Compound & Case & Theory & Remark & Energy of segregation from the same kind of site in bulk CoSi$_2$ to the most stable site (negative if bound) [eV] \\
\hline
S substituting for Co at the Σ9 (221)[1$\bar{1}$0] symmetric tilt grain boundary of fluorite CoSi$_2$ & with 0.79 solute atoms per square nanometre & DFT-r2SCAN & not checked against measurements; the solute's site lies off the boundary plane & 0.12 \\